Simulation summary

formula  space group  case  theory  remark  result
amorphous In-Ga-Zn oxide (In:Ga:Zn = 1:4:1)  -  O atom (bonded to 2 Ga and 1 Zn; 3.55 Å from the defect) at an O vacancy holding one H (charge -1; as H on metal; the missing O was bonded to 3 Ga; nearest metals Ga at 1.8 Å, Ga at 2.2 Å, Ga at 2.4 Å, Ga at 2.8 Å and Zn at 3.2 Å)  LAK on r2SCAN geometries  such values missed their lab check; a learned potential made the glass; it may ionize in a larger cell; metals trap two of the electrons, and in HSE06 such forms are almost never as stable as charge +1  ¹⁷O quadrupole coupling constant (C_Q) 4.91 MHz
underdense amorphous InGaZnO₄ of density 5.53 g/cm³  -  Zn atom (bonded to 4 O; 2.89 Å from the defect) at interstitial H (charge -1; as a hydroxyl; nearest metals Ga at 2.4 Å, In at 2.8 Å, In at 2.8 Å, Ga at 2.9 Å and Zn at 2.9 Å)  LAK on r2SCAN geometries  such values missed their lab check; a learned potential made the glass; it may ionize in a larger cell; metals trap two of the electrons, and in HSE06 such forms are almost never as stable as charge +1; includes a lasting rearrangement of the glass; the sign means little, as η is near 1  electric quadrupole interaction constant C_Q(⁶⁷Zn) 18.9 MHz
the gas-phase dissociation ClF4 → ClF3 + F  -  -  PBE0-D3(BJ)//ωB97X-D3(BJ)  not checked against measurements  BDE at 0 K 0.73 eV
*HCO → *CH + *O on NiSi₂(111) (Si-terminated)  -  -  optB88-vdW//rev-vdW-DF2  the same calculation in rev-vdW-DF2 missed its lab check  activation barrier relative to the adsorbed reactant 1.21 eV
4H-silicon carbide  -  O–O defect pair (O_C–O_C), 4H polytype, charge -1, spin 1/2, on the hexagonal site of C and the hexagonal site of C, about C1 symmetry, nucleus: Si with 3 C at 1.94 to 1.98 Å and 1 Si at 2.35 Å, 2.9 Å from the atom with the most spin  PBEsol on HSE06 geometries  -  net spin within the atom's Voronoi cell 0.112 electrons
OH adsorbed on GaN(0001) with NH₂ on 3/4 of the top Ga atoms and NH₃ on the remaining 1/4  -  coverage 0.95 per nm², reacted: OH2 (with H from the surface, unbound)  RPBE-D3//r2SCAN+rVV10  not checked against measurements; the slab has an unscreened polarization field; other products may be lower  reactive adsorption energy from the gas (negative if exothermic) -1.06 eV
the reaction MoF5* → MoF4* + F* on Mo/N-terminated β-Mo2N(001)  -  -  RPBE//rev-vdW-DF2  it probably has a faster way to split  activation barrier relative to the adsorbed reactant 0.85 eV; transition-state energy referenced to the vapour-phase reactant -3.11 eV
gas-phase reaction TiCp2Me2 → TiCpMe2 + Cp  -  -  a collision-limit estimate on ωB97M(2)//PBE0-D3(BJ)  not checked against measurements  upper limit of log10 k∞ (k∞ in s⁻¹) at 200 °C -15.7; upper limit of log10 k∞ (k∞ in s⁻¹) at 300 °C -9.1; upper limit of log10 k∞ (k∞ in s⁻¹) at 400 °C -4.5
Ir(111)-(2×2)-O (θ = 1/4, fcc sites)  -  P atom (in Cl2P; bonded to 2 Cl, and to O and Ir of the surface) of reacted PCl3 (split into Cl2P (on Ir and O) and Cl (on Ir)), coverage 0.98 per nm²  r2SCAN on r2SCAN+rVV10 geometries  other products may be lower  initial-state Bader charge of P (no core hole) 2.06 e; Bader charge of P with the core hole (hole charge included) 1.34 e; Bader electron gain ΔN of the adsorbate in response to core ionization (overestimates the transferred charge) 1.20
tetragonal (P42/nmc) phase of Hf₀.₅Zr₀.₅O₂ doped with La on 6.25% of cation sites, with 1.56% of the O sites vacant for charge compensation  -  clamped to the polar phase's (111) plane at +2% biaxial strain, in its own lowest orientation, one quasi-random Hf15Zr15La2O63 cell  HSE06 on r2SCAN+rVV10 geometries  the same calculation in r2SCAN+rVV10 missed its lab check; the tetragonal cell is distorted, and is tetragonal only on average  total energy relative to the ferroelectric orthorhombic (Pca2_1) film 2.7 meV per formula unit
zinc-blende aluminium phosphide  F4̄3m  Sb substitutional on Al (Sb_Al), charge +2, no free-carrier scattering  PBEsol (partly with r2SCAN force constants) + T-matrix and Boltzmann transport  the same calculation in r2SCAN missed its lab check on dopants that give free carriers; the defect's scattering is probably a little low  κ_lat(300 K) at a defect concentration of 1×10¹⁷ cm⁻³ 82.3 W/(m·K); lattice thermal conductivity κL (300 K, 1e18 defects/cm³) 79.2 W/(m·K); κ_lat(300 K) at a defect concentration of 1×10¹⁹ cm⁻³ 64.5 W/(m·K); lattice contribution to the thermal conductivity at 300 K with 1 × 10²⁰ defects per cm³ 36.2 W/(m·K); κL at 300 K with 1 × 10²¹ defects/cm³ 12.8 W/(m·K)
fluorinated hexagonal wurtzite (P6_3mc) ZnO(101̄0) with 11.9 F/nm²  -  top Zn atom (originally bonded to 4 F and 1 O) carrying 1 DME (DME = 1,2-dimethoxyethane), 1.34 nm² cell  r2SCAN+rVV10  the surface is metastable, as it has a lower form  atomic charge of Zn from Bader analysis 1.44 e; total Bader charge of the ligands 0.14 e; outward displacement Δz of the zinc atom 0.28 Å; minimum Zn-surface bond length 1.92 Å; CN of Zn to the surface (remaining bonds, excluding ligands) 4
(101)-oriented α-cristobalite SiO₂ with 4.9 single surface silanol groups per square nanometer  -  etch step (*O)3Si(SH) + HF(g) + H2O(g) → (*O)2SiF(SH) + *OH + H2O(g) (HF breaking the Si-O back bond, with H2O as the proton's relay), 1.63 nm² cell  HSE06-D3(BJ)//r2SCAN+rVV10 with a CCSD(T) cluster correction  not checked against measurements  E(slab with both reactants co-adsorbed) − E(slab) − ΣE(isolated molecules) -1.19 eV; reaction energy ΔEr (free reactants → free products) 0.54 eV; reaction energy from separated reactants to adsorbed products 0.06 eV
an isolated pair of neutral He and B atoms  -  lowest electronic state found, classical scattering by the repulsive part of the potential, by centre-of-mass energy  scalar-relativistic MP2  not checked against measurements  elastic momentum-transfer cross section Qm at 100 eV 0.569 Å²; elastic momentum-transfer cross section Qm at 300 eV 0.222 Å²; elastic momentum-transfer cross section Qm at 1000 eV 0.0549 Å²
Σ87 (11 -7 2)[11-2] symmetric tilt grain boundary in bcc Ta  -  -  RPBE  not checked against measurements; may depend on the cell's size  work of separation, W_sep 3.46 J m-2
Ce-substituted Pca2₁ Hf₀.₅Zr₀.₅O₂, 6.25% of cation sites  -  clamped to the polar phase's (111) plane at -2% biaxial strain, in its own lowest orientation, one quasi-random Hf15Zr15Ce2O64 cell  r²SCAN  not checked against measurements  total energy relative to the ferroelectric orthorhombic (Pca2_1) film -0.3 meV per formula unit
N₂H₄* dissociation to NH₂NH* + H* at the (111) surface of nickel  -  -  optB88-vdW//rev-vdW-DF2  the same calculation in rev-vdW-DF2 missed its lab check  activation barrier relative to the adsorbed reactant 0.96 eV; transition-state energy referenced to the vapour-phase reactant -0.32 eV
ZrSiO4  I41/amd  La on Zr's site, in its lowest form at each charge  HSE  the supercell may bias an open shell's anisotropy; not checked against measurements  formation energy change ΔE_form of the defect in charge state 0 for a -1.5% hydrostatic change in cell volume 386 meV; formation energy change ΔE_form of the defect in charge state 0 for a +1.5% hydrostatic change in cell volume -380 meV; change in defect formation energy at -2% biaxial strain in the (001) plane for charge state 0 620 meV; change in defect formation energy at +2% biaxial strain in the (001) plane for charge state 0 -535 meV; change in defect formation energy at -1% strain under uniaxial stress along [100] for charge state 0, most favorable orientation 127 meV; change in defect formation energy at +1% strain under uniaxial stress along [100] for charge state 0, most favorable orientation -150 meV
TiN(111), with a full layer of O in the places of the next N, and H on one O in three  -  C atom (in C7H18NSi, which has no bond to the surface; bonded to 2 H, N and C; one of 2 alike) of reacted trimethyl(pyrrolidino)silane (turned into C7H18NSi (with H from the slab, with no bond to the surface)), coverage 1.08 per nm²  RPBE ΔSCF on r2SCAN+rVV10 geometries  its lab check passed, but had no case like this; an idealized termination; other products may be lower; the hole is probably overscreened in this small cell; a charge-transfer final state, so the main line may lie higher  C 1s BE (vs. EF, one-point calibration to experiment) 287.43 eV
amorphous form of In₂O₃  -  O atom (bonded to 4 In; 3.37 Å from the defect) at an O vacancy holding one H (charge +1; as H on metal; the missing O was bonded to 3 In; nearest metals In at 2.2 Å, In at 2.2 Å, In at 2.3 Å, In at 3.8 Å and In at 3.8 Å)  r²SCAN  not checked against measurements; a learned potential made the glass; without the cell's charged background, about 0.2 eV higher per unit of positive charge; with the core hole its sign may differ  initial-state contribution to the O 1s binding energy shift from the average over O atoms in the defect-free film 0.47 eV; initial-state O 1s core-level shift (CLS) from the same atom's binding energy in the pristine structure 0.08 eV
HfZrO4  Pc  Ta on Hf's site next to interstitial H, polar orthorhombic phase, Hf and Zr in alternate (001) planes, charge 0, C1 symmetry, local vibrational mode: the 3rd highest of 3  r²SCAN  -  kinetic energy distribution (KED) fraction for the H atom in the defect 0.94; normalized kinetic energy distribution (KED) weight in the mode for a neighboring O atom 2.21 Å away from the defect's H 0.02
amorphous hydrogenated silicon carbide (a-SiC:H) containing 42 at.% hydrogen (Si₄₀C₄₄H₆₀ model)  -  reaction Si-H + HF → Si-F + H2 of one molecule with one Si-H bond, at one 1.49 Å bond picked for a low transition state, with the attacked Si bonded to H at 1.49, C at 1.85, C at 1.93 and C at 1.97 Å, and the leaving H to 1 Si  r2SCAN on r2SCAN+rVV10 geometries  the same calculation in r2SCAN+rVV10 missed its lab check on reaction energies; the glass is a bond-switching model  energy of reaction (referenced to the free gas and pristine glass, with the byproduct desorbed to the gas phase, negative when favorable) -1.38 eV
orthorhombic CaSi (calcium monosilicide)  Cmcm  interstitial Si (Siᵢ)  RPBE + defect scattering theory  not checked against measurements; less reliable, as a host atom has left its site; another form may be the real one  average residual resistivity per at.% over crystal directions, dilute limit 45.6 μΩ cm per at.%
one V atom on free-standing graphene with a single C vacancy whose 3 rim atoms are replaced by N  -  -  HSE06+rVV10 on r2SCAN+rVV10 geometries  the same calculation in r2SCAN+rVV10 missed its lab check  maximum binding energy over all sites, relative to the free atom (positive = bound) 5.84 eV; energy at the penetration transition state, referenced to the free atom -2.96 eV; energy change from an adatom on the pristine sheet to the most stable site -5.08 eV; ΔETS for passing through the sheet (ref. adatom on pristine sheet) -2.20 eV